Formula & Space group & Method & V$_{zz}$ at the Mn nucleus [×10²¹ V/m²] & η of the EFG at Mn & Unsigned quadrupole coupling constant (QCC) of Mn [MHz] & Highest nuclear quadrupole resonance frequency of manganese [MHz] \\
\hline
Ti$_3$Mn$_4$Ge$_4$ & #71 & r2SCAN meta-GGA & -2.47 & 0.96 & 19.7 & 5.25 \\